Calculated properties

Sb2Se2Te (R3m, rhombohedral); TM; calculated largest Eg near the Fermi energy: 0.495 eV; calculated highest occupied to lowest unoccupied eigenvalue gap: 0.495 eV